DFT results

According to r²SCAN, an O atom (bonded to 2 In and 1 Ga; to 3 In and 1 Ga without the defect; 3.93 Å from the defect) at interstitial H (charge -1; as a hydroxyl; nearest metals Zn at 2.5 Å, In at 2.7 Å, Zn at 2.7 Å, Zn at 2.8 Å and In at 3.1 Å) in amorphous In-Ga-Zn oxide (In:Ga:Zn = 2:1:3) (remark: such values missed their lab check; a learned potential made the glass; metals trap two of the electrons, and in HSE06 such forms are almost never as stable as charge +1; includes a lasting rearrangement of the glass) has an electric quadrupole coupling constant C_Q of the O-17 nucleus of 4.52 MHz and a η (EFG) of 0.04. According to r²SCAN, an O atom (bonded to 2 Ga at 1.79 to 1.83 Å) in amorphous Ga2O3 (defect-free, quenched sample 5) (remark: such values missed their lab check; a learned potential made the glass) has an electric quadrupole coupling constant C_Q of the O-17 nucleus of 5.49 MHz and a η (EFG) of 0.86. According to LAK on r²SCAN geometries, an O atom (bonded to 1 In, 2 Ga and 1 Zn; to 1 In and 3 Ga without the defect; 2.70 Å from the defect) at interstitial H (charge -1; as a hydroxyl; nearest metals In at 2.6 Å, Ga at 2.8 Å, In at 2.9 Å, Ga at 3.0 Å and In at 3.1 Å) in amorphous In-Ga-Zn-O (In:Ga:Zn = 2:3:1) (remark: such values missed their lab check; a learned potential made the glass; metals trap two of the electrons, and in HSE06 such forms are almost never as stable as charge +1; includes a lasting rearrangement of the glass) has an electric quadrupole coupling constant C_Q of the O-17 nucleus of 5.43 MHz. According to r²SCAN, an O atom (bonded to 2 In and 1 Ga; 3.57 Å from the defect) at interstitial H (charge -1; as a hydroxyl; nearest metals Zn at 2.5 Å, In at 2.6 Å, In at 2.7 Å, In at 2.7 Å and In at 2.7 Å) in amorphous InGaZnO4 (cooled at 3 K/ps) (remark: such values missed their lab check; a learned potential made the glass; metals trap two of the electrons, and in HSE06 such forms are almost never as stable as charge +1; includes a lasting rearrangement of the glass) has an electric quadrupole coupling constant C_Q of the O-17 nucleus of 6.10 MHz and a η (EFG) of 0.25. At the r²SCAN level, an O atom (bonded to 1 In and 3 Zn at 1.99 to 2.27 Å) in In-Zn-O in the amorphous phase (In:Zn at. ratio 1:2) (pristine, quenched model 5) (remark: such values missed their lab check; a learned potential made the glass; the sign means little, as η is near 1) shows an electric quadrupole coupling constant C_Q of the O-17 nucleus of -3.78 MHz and a η (EFG) of 0.99. According to r²SCAN, an O atom (bonded to 2 In and 1 Ga at 1.85 to 2.35 Å) in In-Ga-O in the amorphous phase (In:Ga at. ratio 1:2) (pristine, quenched model 8) (remark: such values missed their lab check; a learned potential made the glass) has an electric quadrupole coupling constant C_Q of the O-17 nucleus of 5.50 MHz and a η (EFG) of 0.33. At the r²SCAN level, an O atom (bonded to 2 In and 1 Ga at 1.81 to 2.22 Å) in amorphous In-Ga-Zn-O (In:Ga:Zn = 3:2:1) (pristine, quenched model 3) (remark: such values missed their lab check; a learned potential made the glass; the sign means little, as η is near 1) shows an electric quadrupole coupling constant C_Q of the O-17 nucleus of 5.04 MHz and a η (EFG) of 0.93. At the r²SCAN level, an O atom (bonded to 1 In, 1 Ga and 2 Zn at 1.99 to 2.11 Å) in amorphous In-Ga-Zn-O (In:Ga:Zn = 1:3:6) (pristine, quenched model 6) (remark: such values missed their lab check; a learned potential made the glass) shows an electric quadrupole coupling constant C_Q of the O-17 nucleus of 2.56 MHz and a η (EFG) of 0.23. At the LAK on r²SCAN geometries level, an O atom (bonded to 2 In and 2 Ga; 2.67 Å from the defect) at an O vacancy (charge 0; the missing O was bonded to 2 In and 1 Ga; nearest metals Ga at 1.6 Å, In at 2.0 Å, In at 2.6 Å, In at 3.1 Å and In at 3.4 Å) in In-Ga-O in the amorphous phase (In:Ga at. ratio 2:1) (remark: such values missed their lab check; a learned potential made the glass; the sign means little, as η is near 1) shows an electric quadrupole coupling constant C_Q of the O-17 nucleus of 1.96 MHz. At the LAK on r²SCAN geometries level, an O atom (bonded to 1 Ga and 2 Zn; 3.55 Å from the defect) at an O vacancy (charge +2; the missing O was bonded to 2 Ga and 1 Zn; nearest metals Ga at 2.0 Å, Ga at 2.1 Å, Zn at 2.5 Å, Ga at 3.3 Å and Ga at 3.4 Å) in Ga-Zn-O in the amorphous phase (Ga:Zn at. ratio 1:1) (remark: such values missed their lab check; a learned potential made the glass) shows an electric quadrupole coupling constant C_Q of the O-17 nucleus of 4.83 MHz. At the r²SCAN level, an O atom (bonded to 1 In, 1 Ga and 2 Zn at 1.90 to 2.14 Å) in amorphous In-Ga-Zn oxide (In:Ga:Zn = 4:1:1) (defect-free, quenched sample 7) (remark: such values missed their lab check; a learned potential made the glass) shows an electric quadrupole coupling constant C_Q of the O-17 nucleus of 2.94 MHz and a η (EFG) of 0.47. At the HSE06 on r²SCAN geometries level, an O atom (bonded to 3 In at 2.12 to 2.19 Å) in In-Ga-O in the amorphous phase (In:Ga at. ratio 3:1) (pristine, quenched model 5) (remark: such values missed their lab check; a learned potential made the glass) shows an electric quadrupole coupling constant C_Q of the O-17 nucleus of 3.19 MHz. At the HSE06 on r²SCAN geometries level, an O atom (bonded to 1 In, 1 Ga and 1 Zn; 2.81 Å from the defect) at an O vacancy holding two H (charge 0; as two H on metals; the missing O was bonded to 4 Zn; nearest metals Zn at 1.9 Å, Zn at 1.9 Å, Zn at 1.9 Å, Zn at 2.2 Å and Ga at 3.5 Å) in amorphous In-Ga-Zn oxide (In:Ga:Zn = 5:1:6) (remark: such values missed their lab check; a learned potential made the glass) shows an electric quadrupole coupling constant C_Q of the O-17 nucleus of 5.24 MHz. At the LAK on r²SCAN geometries level, an O atom (bonded to 4 Zn; 2.94 Å from the defect) at an O vacancy (charge +2; the missing O was bonded to 1 Ga and 2 Zn; nearest metals Zn at 2.3 Å, Zn at 2.6 Å, Ga at 2.9 Å, Zn at 3.1 Å and Zn at 3.1 Å) in Ga-Zn-O in the amorphous phase (Ga:Zn at. ratio 1:2) (remark: such values missed their lab check; a learned potential made the glass) shows an electric quadrupole coupling constant C_Q of the O-17 nucleus of 1.28 MHz. According to r²SCAN, an O atom (bonded to 3 In; 2.37 Å from the defect) at an O vacancy holding two H (charge +2; as one H on metal and a hydroxyl; the missing O was bonded to 3 In; nearest metals In at 1.9 Å, In at 2.2 Å, In at 2.7 Å, In at 3.1 Å and In at 3.3 Å) in amorphous In-Zn oxide (In:Zn = 5:1) (remark: such values missed their lab check; a learned potential made the glass) has an electric quadrupole coupling constant C_Q of the O-17 nucleus of 4.46 MHz and a η (EFG) of 0.67. According to r²SCAN, an O atom (bonded to 3 Ga; 3.50 Å from the defect) at an O vacancy (charge 0; the missing O was bonded to 2 Ga and 1 Zn; nearest metals Ga at 1.4 Å, Ga at 1.6 Å, Zn at 2.4 Å, Ga at 3.1 Å and Ga at 3.3 Å) in Ga-Zn-O in the amorphous phase (Ga:Zn at. ratio 2:1) (remark: such values missed their lab check; a learned potential made the glass) has an electric quadrupole coupling constant C_Q of the O-17 nucleus of 5.22 MHz and a η (EFG) of 0.15.